Calculated properties

InGaZnO₄ (amorphous, low density, 5.24 g/cm³), Zn atom (bonded to 4 O at 1.90 to 2.13 Å), defect-free, quenched sample 6 / r2SCAN (remark: such values missed their lab check; a learned potential made the glass) / ⁶⁷Zn C_Q 26.5 MHz / quadrupolar asymmetry parameter ηQ 0.42